Computed values

free-standing TiO2(100) (α-PbO2-type parent phase, Pbcn, No. 60, thickness of 6 cation layers), reference cell for hkl: 4.5 × 5.5 × 4.9 Å, adsorbate loading per face: 1 HF per 27 Å²; r2SCAN+rVV10 (remark: not checked against measurements); ⟨d_bond⟩ in cation layer 1 from the surface (both faces averaged) 1.882 Å; ⟨d_bond⟩ in cation layer 2 from the surface (both faces averaged) 1.940 Å; ⟨d_bond⟩ in cation layer 3 from the surface (both faces averaged) 1.943 Å
substrate-free (0001) slab of 4 cation planes cut from hexagonal La2O3 (space group P-3m1), hkl for a 3.9 × 3.9 × 6.1 Å cell, 2×2 in-plane cell, +3 NH3 per face per 53 Å²; r2SCAN+rVV10 (remark: not checked against measurements); ⟨d_bond⟩ in cation layer 1 from the surface (both faces averaged) 2.449 Å; ⟨d_bond⟩ in cation layer 2 from the surface (both faces averaged) 2.446 Å